DFT results

Task: estimate the PET-OMAD-S (machine-learned potential) result for Cd2HgMg2S4Se in C2 (C2 order with 50% unlike pairs).
Answer: formation energy -0.77 eV/atom

Task: estimate the SOGGA result for B6N3As2Sb in Cm (remark: doubtful: it includes the strain energy of another functional's geometry).
Answer: formation energy 0.10 eV/atom

Task: estimate the vdW-DF-cx result for MgHg7S4Se4 in P3m1 (remark: doubtful: it includes the strain energy of another functional's geometry).
Answer: formation energy -0.36 eV/atom

Task: estimate the MACE-MPA-0 (machine-learned potential) result for Nb3Pd4Si4 in Immm.
Answer: formation energy -0.59 eV/atom